Calculated properties

rev-vdW-DF2 predicts that Sb at the Pt position (site 1 of 2) in TiPt3Te8 in P-3m1, no. 164 (on 1 of 12 sublattice sites) has a density of states within about 0.4 eV of the Fermi level of 0.506 states/eV per atom.

HSE06 hybrid DFT gives a neutral Sb-on-Mg antisite in MgCu2SbS4 in I-42m, no. 121 (32-atom simulation cell) a density of states within about 0.4 eV of the Fermi level of 0.253 states/eV per atom.

HSE06 hybrid DFT predicts that ScAuZn in P-62m, no. 189 has a density of states within about 0.4 eV of the Fermi level of 0.526 states/eV per atom.

HSE06 hybrid DFT predicts that a neutral Rh-on-In antisite (site 2 of 4) in Y3Rh4In7 in P-1, no. 2 (28-atom simulation cell) has a density of states within about 0.4 eV of the Fermi level of 0.458 states/eV per atom.

r²SCAN+rVV10 predicts that a neutral Si-site vacancy in MnCo2Si in P4/mmm, no. 123 (32-atom simulation cell) has a density of states within about 0.4 eV of the Fermi level of 0.477 states/eV per atom, a net spin moment of the cell of 36.05 μB and a largest spin moment on one atom of 3.075 μB.

rev-vdW-DF2 gives ordered Hf2TiSi0.5Ge1.5 in Cm, no. 8 a density of states within about 0.4 eV of the Fermi level of 0.644 states/eV per atom.

SG4 gives a neutral Zn vacancy in BaAg10Zn2 in P-1 (26-atom cell) a density of states within about 0.4 eV of the Fermi level of 0.334 states/eV per atom.

HISS predicts that Zn at the Ga position in YPt6Ga in P4/mmm, no. 123 (on 1 of 4 sublattice sites) has a density of states within about 0.4 eV of the Fermi level of 0.482 states/eV per atom.